DFT results

DFT (PBEsol) run on GaInLa [P6̄m2], on the lattice of LaHgGa finished: electronic density of states near the Fermi level (within about 0.2 eV) = 0.553 states/eV per atom, mean magnitude of the group velocity on the Fermi surface = 5.026 10⁵ m/s
revTPSS run on ordered Sn₁.₅Ge₀.₅C [P3m1] finished: electronic density of states near the Fermi level (within about 0.2 eV) = 0.254 states/eV per atom
DFT-LDA run on Mn2PtZn [P4mm] (remark: not the ground state) finished: electronic density of states near the Fermi level (within about 0.2 eV) = 0.696 states/eV per atom, mean magnitude of the group velocity on the Fermi surface = 2.686 10⁵ m/s, spin polarization near the Fermi level = 60.37 %, maximum local spin moment = 2.962 μB
rev-vdW-DF2 run on CuMg₂GeO₄ [Cm], -1.5% uniaxial strain along [001] finished: electronic density of states near the Fermi level (within about 0.2 eV) = 0.309 states/eV per atom, E_strained − E_unstrained = 0.903 meV atom⁻¹, uniaxial stress (+ tensile, − compressive) = -1.656 GPa
DFT (PBEsol) run on MoW₂ZrN₄ [P2/m], -3% biaxial strain in the (001) plane, other dimensions held finished: electronic density of states near the Fermi level (within about 0.2 eV) = 0.385 states/eV per atom, E_strained − E_unstrained = 51.95 meV atom⁻¹, direction-averaged in-plane stress σip (positive for tension) = -28.39 GPa
DFT (r2SCAN) run on TaGe₂Sb [R3m] finished: electronic density of states near the Fermi level (within about 0.2 eV) = 0.534 states/eV per atom, mean magnitude of the group velocity on the Fermi surface = 3.647 10⁵ m/s
revPBE run on B2 AgMg [Pm3̄m] finished: electronic density of states near the Fermi level (within about 0.2 eV) = 0.300 states/eV per atom, mean magnitude of the group velocity on the Fermi surface = 12.71 10⁵ m/s
DFT (PBEsol) run on In₃HfN₄ [Pm3̄m], on the lattice of HfTi3N4 finished: electronic density of states near the Fermi level (within about 0.2 eV) = 0.214 states/eV per atom
DFT-LDA run on In2GaTe2Se [Immm], at 3 GPa finished: electronic density of states near the Fermi level (within about 0.2 eV) = 0.327 states/eV per atom
optB88-vdW run on CuCaP [P6₃/mmc], +1% biaxial strain in the (0001) plane, other dimensions held finished: electronic density of states near the Fermi level (within about 0.2 eV) = 0.123 states/eV per atom
LAK run on GeCSn₆ [Cm] finished: electronic density of states near the Fermi level (within about 0.2 eV) = 0.162 states/eV per atom
DFT (PBEsol) run on WRuO₅ [I4mm] finished: electronic density of states near the Fermi level (within about 0.2 eV) = 0.589 states/eV per atom, spin polarization near the Fermi level = -8.61 %, maximum local spin moment = 0.404 μB
DFT-LDA run on epsilon-Cu3Sn [Pmmn], +0.75% biaxial strain in the (001) plane finished: electronic density of states near the Fermi level (within about 0.2 eV) = 0.257 states/eV per atom, E_strained − E_unstrained = 0.617 meV atom⁻¹, direction-averaged in-plane stress σip (positive for tension) = 1.211 GPa
LDA (VWN) run on rhombohedral silver antimony telluride finished: electronic density of states near the Fermi level (within about 0.2 eV) = 0.281 states/eV per atom, mean magnitude of the group velocity on the Fermi surface = 7.204 10⁵ m/s
DFT-LDA run on Zr₆CN₃ [R3], +2.25% uniaxial strain along [0001], other dimensions held finished: electronic density of states near the Fermi level (within about 0.2 eV) = 0.636 states/eV per atom
DFT (PBE) run on Co₂CO [P6̄m2] finished: electronic density of states near the Fermi level (within about 0.2 eV) = 0.951 states/eV per atom, mean magnitude of the group velocity on the Fermi surface = 1.644 10⁵ m/s, spin polarization near the Fermi level = -85.42 %, maximum local spin moment = 0.985 μB
DFT (PBEsol) run on Zn₂CuAg [P4/mmm], +4.5% uniaxial strain along [110] finished: electronic density of states near the Fermi level (within about 0.2 eV) = 0.238 states/eV per atom, mean magnitude of the group velocity on the Fermi surface = 12.71 10⁵ m/s, E_strained − E_unstrained = 8.345 meV atom⁻¹, uniaxial stress (+ tensile, − compressive) = 3.829 GPa
DFT (PBE) run on bcc Fe [Im-3m] finished: electronic density of states near the Fermi level (within about 0.2 eV) = 0.957 states/eV per atom, mean magnitude of the group velocity on the Fermi surface = 3.896 10⁵ m/s, spin polarization near the Fermi level = 46.26 %, GH = 82.30 GPa, Young's modulus (Voigt–Reuss–Hill average) = 215.5 GPa, elastic constant C11 = 272.3 GPa; vs expt.: shear modulus 84 GPa (α, bcc), Young's modulus 207 GPa (α, bcc, 298 K), C11 237 GPa (α, single crystal)
DFT (r2SCAN) run on rock-salt SiC [Fm-3m] finished: electronic density of states near the Fermi level (within about 0.2 eV) = 0.099 states/eV per atom, relative energy E_rel (reference: P3m1 structure) = 833.9 meV atom⁻¹
DFT (PBE) run on ordered Sr₀.₅Ca₀.₅RuO₃ [I4̄2m], -1.5% biaxial strain in the (100) plane finished: electronic density of states near the Fermi level (within about 0.2 eV) = 0.542 states/eV per atom, spin polarization near the Fermi level = -34.30 %, maximum local spin moment = 1.252 μB, E_strained − E_unstrained = 5.123 meV atom⁻¹, direction-averaged in-plane stress σip (positive for tension) = -4.142 GPa
DFT (PBEsol) run on SnPbGe2 [R3m], +1% uniaxial strain along [0001] finished: electronic density of states near the Fermi level (within about 0.2 eV) = 0.139 states/eV per atom
DFT (PBEsol) run on Cd₄CsAs₃ [R3̄m] finished: electronic density of states near the Fermi level (within about 0.2 eV) = 0.046 states/eV per atom
AM05 run on Ni2In-type InCu₂ finished: electronic density of states near the Fermi level (within about 0.2 eV) = 0.180 states/eV per atom
PW91 run on AgMg₂Li [Fm3̄m] finished: electronic density of states near the Fermi level (within about 0.2 eV) = 0.344 states/eV per atom, mean magnitude of the group velocity on the Fermi surface = 10.35 10⁵ m/s